DFT results

We ran vdW-DF-cx on a neutral Hf vacancy in Hf2ZrS6 in P-3m1 (36-atom cell) (remark: doubtful: the moment doesn't fit the electron count, so bands are partly filled on this k-mesh) and found that its net magnetic moment of the simulation cell (spin only) is 1.708 μB and its max. atomic spin moment m_s is 0.186 μB.
We ran r2SCAN on Cu substituting for Mg in a sheet of MgI2 (1 in 12) and found that its net magnetic moment of the simulation cell (spin only) is 1 μB and its max. atomic spin moment m_s is 0.384 μB.
We ran revPBE on Ga substituting for C in LiC in Immm (1 in 16) and found that its net magnetic moment of the simulation cell (spin only) is 1 μB and its max. atomic spin moment m_s is 0.426 μB.
We ran optB88-vdW on a neutral nitrogen vacancy defect in a sheet of aluminium nitride (32-atom supercell) and found that its net magnetic moment of the simulation cell (spin only) is 1 μB and its max. atomic spin moment m_s is 0.214 μB.
When a substitutional cobalt dopant in face-centered cubic elemental ruthenium (substituted fraction x = 1/27) is calculated with PBE (remark: doubtful), the net magnetic moment of the simulation cell (spin only) is 0.599 μB and the max. atomic spin moment m_s is 0.883 μB.
We ran PBE on Ge substituting for P (next to 4 Al) in InAl4P3As2 in Cm (1 in 9) (remark: doubtful: the moment doesn't fit the electron count, so bands are partly filled on this k-mesh) and found that its net magnetic moment of the simulation cell (spin only) is 0.756 μB and its max. atomic spin moment m_s is 0.107 μB.
When a neutral Cl vacancy in Ca2AsCl in P3m1 (36-atom cell) is calculated with LDA (remark: doubtful: a missing or small moment may come from starting with too little spin, or none), the net magnetic moment of the simulation cell (spin only) is 0.000 μB and the max. atomic spin moment m_s is 0.000 μB.
When a carbon-on-nitrogen substitution (next to 4 Hf and 2 Ti) in VTi2Hf2N5 in #107 (20% C-doped) is calculated with PBEsol (remark: doubtful), the net magnetic moment of the simulation cell (spin only) is 0.380 μB and the max. atomic spin moment m_s is 0.343 μB.